DFT results

Ni (Fm-3m), in tension along [211], other stresses relaxed | DFT-PBEsol | energy relative to the unstrained structure at 1% tensile strain: 1.0 meV per atom | energy relative to the unstrained structure at 2.5% tensile strain: 5.9 meV per atom | energy relative to the unstrained structure at 5% tensile strain: 21.7 meV per atom | energy relative to the unstrained structure at 7.5% tensile strain: 45.6 meV per atom
AlP (F-43m), sheared along [1-10] on (111), cell otherwise free to relax | DFT-r2SCAN | deformation energy (1.4% strain in shear): 0.5 meV per atom | deformation energy (3.5% strain in shear): 3.3 meV per atom | deformation energy (7% strain in shear): 13.0 meV per atom | deformation energy (10.5% strain in shear): 29.0 meV per atom | deformation energy (14% strain in shear): 50.7 meV per atom | deformation energy (17.5% strain in shear): 77.6 meV per atom
Ag (Fm-3m), sheared along [1-10] on (111), cell otherwise free to relax | DFT-r2SCAN | deformation energy (1.4% strain in shear): 0.2 meV per atom | deformation energy (3.5% strain in shear): 1.2 meV per atom | deformation energy (7% strain in shear): 4.7 meV per atom | deformation energy (10.5% strain in shear): 9.8 meV per atom | deformation energy (12.2% strain in shear): 12.7 meV per atom | deformation energy (14% strain in shear): 15.6 meV per atom
Ru (Fm-3m), one-dimensional strain normal to (111), laterally clamped | DFT-r2SCAN (remark: run without spin, though a magnetic state lies lower at the highest stress) | energy relative to the unstrained structure at 1.2% tensile strain: 3.8 meV per atom | energy relative to the unstrained structure at 3% tensile strain: 23.3 meV per atom